{"compound": "Zr3Rh2Ir", "space_group": "Cmmm", "method": "r2SCAN meta-GGA", "n(Zr 4d) per atom summed over filled states": 2.9, "DOS-weighted average of E − E_F over occupied Zr 4d states [eV]": -3.20, "n(Rh 4d) per atom summed over filled states": 8.3, "DOS-weighted average of E − E_F over occupied Rh 4d states [eV]": -3.20, "n(Ir 5d) per atom summed over filled states": 8.0, "DOS-weighted average of E − E_F over occupied Ir 5d states [eV]": -3.58}
{"compound": "HfF4", "space_group": "I4_1/amd", "method": "r2SCAN meta-GGA", "n(Hf 5d) per atom summed over filled states": 1.4, "occupied Hf 5d band centre relative to the VBM [eV]": -3.16, "n(F 2p) per atom summed over filled states": 5.5, "occupied F 2p band centre relative to the VBM [eV]": -1.91}
{"compound": "NiSn4", "space_group": "Fddd", "method": "r2SCAN meta-GGA", "n(Ni 3d) per atom summed over filled states": 8.9, "DOS-weighted average of E − E_F over occupied Ni 3d states [eV]": -2.08, "n(Sn 5s) per atom summed over filled states": 1.5, "DOS-weighted average of E − E_F over occupied Sn 5s states [eV]": -7.24, "n(Sn 5p) per atom summed over filled states": 2.5, "DOS-weighted average of E − E_F over occupied Sn 5p states [eV]": -3.39}
{"compound": "Y3Ni2IrIn3", "space_group": "P-62m", "method": "r2SCAN meta-GGA", "n(Y 4d) per atom summed over filled states": 2.1, "DOS-weighted average of E − E_F over occupied Y 4d states [eV]": -2.14, "n(Ni 3d) per atom summed over filled states": 8.9, "DOS-weighted average of E − E_F over occupied Ni 3d states [eV]": -1.61, "n(Ir 5d) per atom summed over filled states": 8.1, "DOS-weighted average of E − E_F over occupied Ir 5d states [eV]": -2.35}
{"compound": "Y2HfAs3", "space_group": "I4/mmm", "method": "r2SCAN meta-GGA", "n(Y 4d) per atom summed over filled states": 2.1, "n(Hf 5d) per atom summed over filled states": 2.8, "n(As 4s) per atom summed over filled states": 1.5, "DOS-weighted average of E − E_F over occupied As 4s states [eV]": -11.41, "n(As 4p) per atom summed over filled states": 3.9, "DOS-weighted average of E − E_F over occupied As 4p states [eV]": -3.37}
{"compound": "SrY3Fe4O12", "space_group": "Pm", "method": "r²SCAN+U", "n(Y 4d) per atom summed over filled states": 1.2, "DOS-weighted average of E − E_F over occupied Y 4d states [eV]": -3.41, "n(Fe 3d) per atom summed over filled states": 5.7, "DOS-weighted average of E − E_F over occupied Fe 3d states [eV]": -5.93, "n(O 2p) per atom summed over filled states": 5.1, "DOS-weighted average of E − E_F over occupied O 2p states [eV]": -2.87}
{"compound": "Sc6Sn2Si", "space_group": "P-62m", "method": "r2SCAN meta-GGA", "n(Si 3p) per atom summed over filled states": 3.5, "DOS-weighted average of E − E_F over occupied Si 3p states [eV]": -2.68}
{"compound": "Ba2Pt3AuSn4", "space_group": "P-4m2", "method": "r2SCAN meta-GGA", "n(Ba 5p) per atom summed over filled states": 6.0, "DOS-weighted average of E − E_F over occupied Ba 5p states [eV]": -13.46, "n(Pt 5d) per atom summed over filled states": 9.2, "DOS-weighted average of E − E_F over occupied Pt 5d states [eV]": -3.22, "n(Au 5d) per atom summed over filled states": 9.7, "DOS-weighted average of E − E_F over occupied Au 5d states [eV]": -4.95}
{"compound": "Hf4PdZn", "space_group": "Cmmm", "method": "r2SCAN meta-GGA", "n(Hf 5d) per atom summed over filled states": 3.1, "DOS-weighted average of E − E_F over occupied Hf 5d states [eV]": -1.90, "n(Pd 4d) per atom summed over filled states": 9.2, "DOS-weighted average of E − E_F over occupied Pd 4d states [eV]": -3.76, "n(Zn 3d) per atom summed over filled states": 9.9, "DOS-weighted average of E − E_F over occupied Zn 3d states [eV]": -7.52}
{"compound": "Ca4YbO(BO3)3", "space_group": "Cm", "method": "r2SCAN meta-GGA", "n(Yb 5d) per atom summed over filled states": 1.2, "occupied Yb 5d band centre relative to the VBM [eV]": -2.82, "n(Yb 4f) per atom summed over filled states": 13, "occupied Yb 4f band centre relative to the VBM [eV]": -1.34, "n(B 2p) per atom summed over filled states": 1.1, "occupied B 2p band centre relative to the VBM [eV]": -4.51}
{"compound": "Rb3Ba2RhO6", "space_group": "C2/m", "method": "r2SCAN meta-GGA", "n(O 2p) per atom summed over filled states": 5.1, "occupied O 2p band centre relative to the VBM [eV]": -2.32}
{"compound": "NiPd2Sn4", "space_group": "C2/m", "method": "r2SCAN meta-GGA", "n(Sn 5p) per atom summed over filled states": 2.5, "DOS-weighted average of E − E_F over occupied Sn 5p states [eV]": -3.19}
{"compound": "Y3Fe7Co2", "space_group": "R-3m", "method": "r2SCAN meta-GGA", "n(Y 4d) per atom summed over filled states": 2.3, "DOS-weighted average of E − E_F over occupied Y 4d states [eV]": -2.04, "n(Fe 3d) per atom summed over filled states": 6.7, "DOS-weighted average of E − E_F over occupied Fe 3d states [eV]": -2.44, "n(Co 3d) per atom summed over filled states": 7.8, "DOS-weighted average of E − E_F over occupied Co 3d states [eV]": -2.65}
{"compound": "Ba3Au2Ge2", "space_group": "Immm", "method": "r2SCAN meta-GGA", "n(Ba 5p) per atom summed over filled states": 6.0, "DOS-weighted average of E − E_F over occupied Ba 5p states [eV]": -13.88, "n(Au 5d) per atom summed over filled states": 9.8, "DOS-weighted average of E − E_F over occupied Au 5d states [eV]": -4.35, "n(Ge 4s) per atom summed over filled states": 1.6, "DOS-weighted average of E − E_F over occupied Ge 4s states [eV]": -7.99}
{"compound": "Y2Mo3Ge4", "space_group": "P2_1/c", "method": "r2SCAN meta-GGA", "n(Ge 4p) per atom summed over filled states": 2.8, "DOS-weighted average of E − E_F over occupied Ge 4p states [eV]": -3.50}
{"compound": "NiAu2Zn", "space_group": "P4mm", "method": "r2SCAN meta-GGA", "n(Ni 3d) per atom summed over filled states": 9.0, "DOS-weighted average of E − E_F over occupied Ni 3d states [eV]": -1.38, "n(Au 5d) per atom summed over filled states": 9.8, "DOS-weighted average of E − E_F over occupied Au 5d states [eV]": -4.65, "n(Zn 3d) per atom summed over filled states": 10, "DOS-weighted average of E − E_F over occupied Zn 3d states [eV]": -7.57}
{"compound": "Ti3Ta2Nb2", "space_group": "C2/m", "method": "r2SCAN meta-GGA", "n(Ti 3d) per atom summed over filled states": 2.8, "DOS-weighted average of E − E_F over occupied Ti 3d states [eV]": -1.17, "n(Ta 5d) per atom summed over filled states": 4.1, "DOS-weighted average of E − E_F over occupied Ta 5d states [eV]": -1.65, "n(Nb 4d) per atom summed over filled states": 4.5, "DOS-weighted average of E − E_F over occupied Nb 4d states [eV]": -1.60}
{"compound": "SrIn3", "space_group": "Cmcm", "method": "r2SCAN meta-GGA", "n(In 5s) per atom summed over filled states": 1.3, "DOS-weighted average of E − E_F over occupied In 5s states [eV]": -5.09, "n(In 5p) per atom summed over filled states": 2.2, "DOS-weighted average of E − E_F over occupied In 5p states [eV]": -2.68}
{"compound": "ThPd2Si2", "space_group": "I4/mmm", "method": "r2SCAN meta-GGA", "n(Th 6d) per atom summed over filled states": 2.8, "DOS-weighted average of E − E_F over occupied Th 6d states [eV]": -2.84, "n(Th 5f) per atom summed over filled states": 0.5, "DOS-weighted average of E − E_F over occupied Th 5f states [eV]": -2.18, "n(Pd 4d) per atom summed over filled states": 9.2, "DOS-weighted average of E − E_F over occupied Pd 4d states [eV]": -3.84}
{"compound": "C2H10F10N2Np2", "space_group": "C2/c", "method": "r²SCAN+rVV10", "n(Np 5f) per atom summed over filled states": 3.6, "occupied Np 5f band centre relative to the VBM [eV]": -0.87, "n(C 2p) per atom summed over filled states": 2.9, "occupied C 2p band centre relative to the VBM [eV]": -5.75, "n(F 2p) per atom summed over filled states": 5.5, "occupied F 2p band centre relative to the VBM [eV]": -3.97}
{"compound": "C10H12INO6S", "space_group": "P1", "method": "r²SCAN+rVV10", "n(N 2p) per atom summed over filled states": 3.9, "occupied N 2p band centre relative to the VBM [eV]": -4.17, "n(S 3p) per atom summed over filled states": 1.6, "occupied S 3p band centre relative to the VBM [eV]": -6.89, "n(I 5p) per atom summed over filled states": 2.6, "occupied I 5p band centre relative to the VBM [eV]": -4.66}
{"compound": "Ag2ZnNiF6", "space_group": "P-1", "method": "r²SCAN+U", "n(F 2p) per atom summed over filled states": 5.7, "occupied F 2p band centre relative to the VBM [eV]": -3.72}
{"compound": "LiTlTiTe3", "space_group": "P2_1/m", "method": "r²SCAN+rVV10", "n(Tl 6s) per atom summed over filled states": 1.9, "occupied Tl 6s band centre relative to the VBM [eV]": -5.28, "n(Tl 6p) per atom summed over filled states": 1.1, "n(Ti 3d) per atom summed over filled states": 2.7, "occupied Ti 3d band centre relative to the VBM [eV]": -2.36, "n(Te 5s) per atom summed over filled states": 1.8}
{"compound": "Zr2Ru5SiB2", "space_group": "P4/mbm", "method": "r2SCAN meta-GGA", "n(B 2p) per atom summed over filled states": 2.4, "DOS-weighted average of E − E_F over occupied B 2p states [eV]": -4.08}